Computed values

According to r²SCAN, an O atom (bonded to 2 In and 1 Ga; 3.11 Å from the defect) at interstitial H (charge +1; as a hydroxyl; nearest metals Ga at 2.6 Å, In at 2.7 Å, In at 2.7 Å, Zn at 3.2 Å and Ga at 3.2 Å) in non-crystalline In–Ga–Zn oxide with [In]:[Ga]:[Zn] = 2:3:1 (remark: not checked against measurements; a learned potential made the glass; includes a lasting rearrangement of the glass; without the cell's charged background, about 0.2 eV higher per unit of positive charge; with the core hole its sign may differ) has an O 1s binding energy shift in the initial-state approximation, relative to the O mean in the pristine film of 0.11 eV and a change in the atom's initial-state O 1s binding energy on introducing the defect of 0.11 eV. At the RPBE + harmonic transition-state theory on rescaled r2SCAN geometries and vibrations level, Br hopping between interstitial positions in vanadium disilicide (VSi$_2$) (space group P6$_2$22) (Br replacing Si at rest, the Si atom expelled, fastest in-plane direction of (001), 1 bar HBr + 1 bar H$_2$, ideal dilute solution, no compound phase) (remark: not checked against measurements; the lowest interstitial has a host atom off its site, which may take a high barrier to reach; in the undisturbed crystal it would dissolve less, bind to vacancies much more strongly and perhaps move faster; the small cell strains the saddle, raising its energy) shows a log10 permeability in atoms/(m·s) at 100 °C of -118.0, a log10 permeability in atoms/(m·s) at 400 °C of -58.3 and a log10 permeability in atoms/(m·s) at 800 °C of -30.5. According to PBEsol on r2SCAN geometries, a Rh dopant on a N site in hafnium nitride (HfN) (space group Fm-3m) (element-rich limits at μ$_i$ = μ$_i$(pure element) or where a vacancy formation energy reaches zero, other compounds neglected) (remark: not checked against measurements) has a heat of solution of bulk rhodium at the Hf-rich limit of 2.94 eV and a heat of solution of bulk rhodium at the N-rich limit of 4.84 eV. At the rev-vdW-DF2 level, an ordered monolayer of the thiol C10H5F17S (R-SH → RS* + ½ H2, R = 1H,1H,2H,2H-perfluorodecyl) on clean Ti(0001) (Γ = 2.69 molecules nm⁻², 1/cell) (remark: this kind of calculation missed its lab check; r2SCAN+rVV10's magnetism here may be an artefact; such changes were mostly too negative; without spin, though the layer may be magnetic) shows a work function change upon coating of -0.89 eV. At the r2SCAN ΔSCF on r2SCAN+rVV10 geometries level, a W atom (in C6O5W; bonded to 6 C) of reacted W(CO)6 (split into C6O5W (on Si and Ti) and O (on Si and Ti)) on bare C54-TiSi2(001) (coverage 0.64 per nm²) (remark: its lab check passed, but had no case like this; the thin slab distorts; the surface is metastable, as it has a lower form; its calibration, in a metal, may not carry over; other products may be lower; less sure for a transition metal in a compound) shows a binding energy of the W 4f7/2 photoemission line (zero at the Fermi level, calibrated using one measured line) of 31.74 eV. According to optB88-vdW//rev-vdW-DF2, the transfer of one hydrogen atom from H$_2$O$_2$* to the surface, leaving OOH*, on Ir(111) initially covered with 1.9 Cp rings/nm² (in-plane cell area 1.61 nm²) (remark: the same calculation in rev-vdW-DF2 missed its lab check on clean surfaces' barriers; the layer has a lower arrangement that the search missed) has an intrinsic activation energy of the surface step, from the adsorbed reactant of 0.40 eV. According to r2SCAN+rVV10, the etch step (*N)2(*NH)SiF + HF(g) → (*N)(*NH)SiF2 + *NH (HF breaking the Si-N back bond (to *N)) on β-Si$_3$N$_4$(0001) with a NH$_2$ coverage of 6.0 nm⁻² and a NH coverage of 6.0 nm⁻² (surface area of 1.50 nm² per cell) (remark: not checked against measurements) has a ΔE$_{ads}$ before reaction (negative if bound) of -0.82 eV, an energy of reaction, separated reactants to product of 0.01 eV and an energy of reaction at the most stable site found, referenced to the separated reactants of -0.27 eV. According to r2SCAN+rVV10, an unsupported ultrathin film of rutile-phase GeO$_2$ (P42/mnm) consisting of 6 cation planes parallel to (110) (2×1 cell, bare, 2 Sc_Ge + 1 V_O per 36 Å² cell, dopants in the second cation layer) (remark: this method missed its lab check) has a segregation energy relative to the film centre, negative if favourable of -0.270 eV per Sc. At the rev-vdW-DF2 level, SiBrN(CH$_3$)$_2$(a) → SiN(CH$_3$)$_2$(a) + Br(a) on the Si-terminated (110) face of Mo$_5$Si$_3$ (remark: this method missed its lab check) shows an intrinsic activation energy of the surface step, from the adsorbed reactant of 0.36 eV. According to optB88-vdW//rev-vdW-DF2, the reaction HCN* → CN* + H* on Si-terminated HfSi(210) (axes b < c < a) (remark: not checked against measurements) has a reaction energy for separately adsorbed reactants and products of 0.13 eV. According to HISS, a Co dopant on a Ti site in anatase titanium dioxide (space group I4$_1$/amd) (total spin moment of 1 μB in the 0 charge state and 2 μB in the -1 charge state, with a metastable structure in the -1 charge state) (remark: the same atoms are lower as another defect; a lower electronic state was found; such values missed their lab check) has a structural relaxation energy of the q = 0 state from the atomic positions of the q = -1 state of 1.09 eV, a S (q = 0, from the q = -1 geometry) of 18, an effective harmonic phonon energy of the q = 0 potential energy curve in the 0/-1 configuration coordinate diagram of 54 meV, a structural relaxation energy of the q = -1 state from the atomic positions of the q = 0 state of 1.13 eV, a S (q = -1, from the q = 0 geometry) of 20 and an effective harmonic phonon energy of the q = -1 potential energy curve in the 0/-1 configuration coordinate diagram of 52 meV. According to r2SCAN with half a core hole, an O atom (neighbours In at 2.07 Å (which has 5 O), In at 2.16 Å (5 O), In at 2.17 Å (5 O), In at 2.30 Å (5 O)) in non-crystalline In–Ga–Zn oxide with [In]:[Ga]:[Zn] = 3:2:1 (defect-free, melt-quenched sample 6, broadened by 1 eV, energy scale aligned to the experimental peak of ZnO) (remark: not checked against measurements; a learned potential made the glass) has a maximum cross-section σ$_{max}$ of the 1st of 2 O K-edge absorption peaks of 1.17 Mb and an O K-edge absorption cross section at the 2nd of 2 peaks of 1.02 Mb. According to rev-vdW-DF2, CH$_3$C(O)$_2$CHC(C)O_ads on rhodium (100) has a net Bader charge of the adsorbate of -1.39 e, a work function shift on adsorption at 1 adsorbate per 1.16 nm² of 0.09 eV and a wavenumber of the stiffest harmonic adsorbate mode of 3039 cm⁻¹. According to HSE06, interstitial O near the interface of SiO2 on 4H-SiC(11-20) (1.7 Å into the 4H-SiC from interface 2, bonded to 3 Si at charge +2, bonded to 1 C + 1 Si at charge -2, Fermi level at the VBM of 4H-SiC, against O2 molecules) (remark: one site in one model; includes a wider rearrangement of the stack; the defect moves or rebonds away from this site; not checked against measurements) has a formation energy of the +1 charge state of -1.64 eV. At the G0W0@ωB97X-D3(BJ)//ωB97X-D3(BJ) level, gaseous Fe(CO)3(NCMe) (name: (acetonitrile)tricarbonyliron) (remark: not checked against measurements) shows an ionization energy of occupied level 7, counted from the highest, degenerate levels grouped of 13.7 eV, an ionization energy of occupied level 8, counted from the highest, degenerate levels grouped of 13.8 eV, an ionization energy of occupied level 9, counted from the highest, degenerate levels grouped of 14.7 eV, an ionization energy of occupied level 10, counted from the highest, degenerate levels grouped of 15.0 eV, an ionization energy of occupied level 11, counted from the highest, degenerate levels grouped of 16.2 eV and an ionization energy of occupied level 12, counted from the highest, degenerate levels grouped of 17.1 eV. According to r2SCAN on r2SCAN+rVV10 geometries, 2H-MoS$_2$:Ge (P63/mmc, [Ge] = 7.7×10²⁰ cm⁻³, 2.08% of S sites) (neutral dopants periodically arranged in the layered bulk, cell fixed to the undoped r2SCAN+rVV10 one, spin-orbit interaction omitted) (remark: not checked against measurements; the valence band edge is ill-defined) has a computed average in-gap impurity band energy relative to the VBM of 0.10 eV, a computed lowest energy of the dopant-induced band in the gap, referenced to the top of the valence band of 0.01 eV, a computed E$_{top}$ − E$_{VBM}$ for the impurity band in the gap of 0.29 eV, a fractional occupation of the impurity band in the band gap of 0.0 %, a Ge character of the in-gap impurity band of 24 % and a percentage of the dopant-induced band in the gap residing on the atoms next to germanium of 22 %. At the HSE06 on r2SCAN geometries level, an O atom (bonded to 3 Ga; 1.84 Å from the defect) at an O vacancy with two H 2.7 and 4.2 Å away (charge +2; as one H on metal and a hydroxyl; the missing O was bonded to 3 Ga; the metals nearest to the vacant site are Ga at 2.0 Å, Ga at 2.1 Å, Ga at 2.4 Å, Ga at 2.8 Å and Ga at 3.4 Å) in amorphous Ga-Zn oxide (Ga:Zn = 5:1) (remark: such values missed their lab check; a learned potential made the glass) shows a ¹⁷O quadrupolar coupling constant C_Q of 4.92 MHz. At the r²SCAN level, a pair made of a Si dopant on a Hf site and a Hf vacancy defect in monoclinic hafnium oxide (space group P2$_1$/c) (q = -3, point group C1) shows an average distance between the defect Si atom and 2 neighboring O atoms of 1.582 angstrom and a total magnetic moment (spin contribution) of 1 μB. At the BEEF-vdW on rev-vdW-DF2 geometries level, an ordered monolayer of the phosphonic acid C11H23O3P (R-PO(OH)2 → RPO3H* + H*, R = undec-10-enyl, H* on a surface anion) on bare SnO$_2$(110) in the rutile structure (Γ = 3.11 molecules nm⁻², 2/cell) (remark: this kind of calculation missed its lab check; sensitive to the slab's thickness; such changes were mostly too negative; a proton has passed between the heads, so the equation gives their average form) shows a coating-induced vacuum level shift without band bending of -1.12 eV. At the RPBE level, H diffusion along the Σ11 (113)[1-10] symmetric tilt grain boundary in bcc Mo (remark: the same calculation in r2SCAN missed its lab check) shows a Q = E$_f$ + E$_m$ along [1-10] (E$_f$ = 0 if no defect must form) of 0.30 eV, a Q = E$_f$ + E$_m$ along [33-2] (E$_f$ = 0 if no defect must form) of 1.09 eV, a minimum activation energy over directions, referenced to bulk diffusion of 0.14 eV and an activation energy in the easiest direction minus the bulk value, plus the segregation energy of -0.73 eV. According to r²SCAN, an O atom (bonded to 2 Ga and 1 Zn; 2.79 Å from the defect) at an O vacancy holding two H (charge 0; as two H on metals; the missing O was bonded to 1 In and 3 Zn; nearest metals Zn at 1.8 Å, In at 1.9 Å, Zn at 2.0 Å, Zn at 3.2 Å and Zn at 3.2 Å) in low-density amorphous InGaZnO$_4$ (4.75 g/cm³) (remark: not checked against measurements; a learned potential made the glass; includes a lasting rearrangement of the glass; with the core hole its sign may differ) has an O 1s binding energy shift in the initial-state approximation, relative to the O mean in the pristine film of 0.38 eV and a change in the atom's initial-state O 1s binding energy on introducing the defect of 0.27 eV. According to r²SCAN, vacancy-mediated Mg diffusion in rhodium aluminide (RhAl) (space group Pm-3m) (on the Al sublattice, in a pair with one Al vacancy) (remark: not checked against measurements; activation energies built on it missed their lab check) has a 3D migration barrier of 2.20 eV and a peak energy of the highest impurity–vacancy exchange step, measured from the most strongly bound impurity–vacancy pair of 2.18 eV. According to r2SCAN ΔSCF, an O atom (neighbours Ga at 1.82 Å (which has 4 O), Ga at 1.85 Å (4 O)) in non-crystalline In–Ga–Zn oxide with [In]:[Ga]:[Zn] = 1:4:1 (no defects, quench #6) (remark: not checked against measurements; a learned potential made the glass) has a core-electron binding energy shift ΔCEBE of O 1s from the O mean in the defect-free film of -0.17 eV. At the r2SCAN+rVV10 level, a surface Ta atom (bonded to 10 Ta, and to O of the adsorbate; 0.1 Å above the adsorbate-free surface's top heavy atom; one of 3 alike) beside reacted CO2 (split into CO (on Ta) and O (on Ta)) on clean Ta(110) (adsorbed at an areal density of 0.81/nm²) (remark: other products may be lower) shows a shortest Ta–Ta bond length of 2.80 angstrom, a maximum bond distance r$_{max}$(Ta–Ta) of 3.31 angstrom and an interatomic distance of the Ta-O bond (substrate to adsorbate) of 2.05 angstrom. According to HSE06 on r2SCAN geometries, an H atom (neighbours In at 1.86 Å (which has 4 O), In at 2.06 Å (5 O); nearest O at 2.50 and 2.59 Å) at an O vacancy with one H 2.0 Å away (charge -1; as H on metal; the missing O was bonded to 1 In, 1 Ga and 1 Zn; the metals nearest to the vacant site are Zn at 1.6 Å, Ga at 1.7 Å, In at 2.3 Å, Zn at 3.4 Å and In at 3.4 Å) in non-crystalline In–Ga–Zn oxide with [In]:[Ga]:[Zn] = 5:1:6 (remark: such values missed their lab check, which had only other elements; a learned potential made the glass; it may ionize in a larger cell; metals trap two of the electrons, and in HSE06 such forms are almost never as stable as charge +1) has an electric quadrupole coupling constant C_Q of the ²H nucleus of 0.059 MHz and a η (EFG) of 0.13. At the r2SCAN on HSE06 geometries level, a Cr dopant on an Al site in alpha-alumina (charge +2, spin 1/2, about C1 symmetry, nucleus: Al with 6 O at 1.84 to 1.95 Å, 3.3 Å from the atom with the most spin) shows a ²⁷Al quadrupolar coupling constant of 2.80 MHz and an atomic spin population (Voronoi partitioning) of 0.004 electrons. According to rev-vdW-DF2, atomic H adsorbed on Ni/Si-terminated NiSi(111) precovered with 6.0 I per nm² (1.16 nm² cell) has a shortest adsorbate-to-substrate H–Si bond distance of 1.49 angstrom. According to HSE06, an As dopant on an O site in rhombohedral barium titanate (remark: an unsure finite-size correction; the host's gap is unsure; not checked against measurements) has a trap level E$_t$ − E$_v$ (+7/+5) of 1.47 eV and a trap depth E$_c$ − E$_t$ (+7/+5) of 2.69 eV. At the r2SCAN+rVV10 level, an O atom (in HORu; bonded to H and Ru; accepting an H bond from O) of the adsorbed product of the step O-Ru(C5H5)* + H2O → O-Ru(OH)* + CpH (earlier: RuCp2 binds at O-H and loses Cp as CpH) on α-cristobalite SiO$_2$(101) with 4.9 Q³ silanols/nm² (adsorbed at an areal density of 0.61/nm²) (remark: another spin state is lower; the product may have lower forms) shows a bonded O–H distance of 0.97 angstrom, a bonded O–Ru distance of 1.93 angstrom, a d(H···A) of the H-bond accepted from O of 1.73 angstrom and a Δz above the uppermost heavy atom of the adsorbate-free surface of 1.5 angstrom. According to r2SCAN on r2SCAN+rVV10 geometries, an isolated slab with 3 metal-atom layers built from bulk P21/c ZrO$_2$ in the (-111) orientation (each surface carrying 4 added H$_2$O per 44 Å²) (remark: not checked against measurements; some molecules are loosely bound and turn easily; sensitive to the arrangement of H) has a magnitude of the vacuum potential step across the slab of 0.05 eV. According to transition-state theory on HSE06//r2SCAN+rVV10 with r2SCAN+rVV10's prefactor, an individual sodium atom adsorbed on Si(111) whose outermost atoms are each terminated by one chlorine atom (remark: the same calculation in r2SCAN+rVV10 missed its lab check on barriers; the program warned about an electronic state; may depend on the cell and k-mesh; only a scale, as the barrier is under 3 kT) has a Γ$_{hop}$ per path in the easiest direction at 400 °C of 2.3e+11 s⁻¹. At the LAK with a full core hole on r2SCAN geometries level, an O atom (neighbours Ga at 1.87 Å (which has 5 O), Zn at 2.02 Å (4 O), Ga at 2.10 Å (5 O), In at 2.25 Å (5 O)) in amorphous In-Ga-Zn oxide (In:Ga:Zn = 1:1:4) (defect-free, quenched sample 6, 1 eV broadening, energy scale calibrated to ZnO's measured peak) (remark: not checked against measurements; a learned potential made the glass) shows a maximum cross-section σ$_{max}$ of the 1st of 3 O K-edge absorption peaks of 0.80 Mb, an O K-edge absorption cross section at the 2nd of 3 peaks of 0.76 Mb and an oxygen K-edge X-ray absorption cross section at peak 3 of 3 of 0.91 Mb.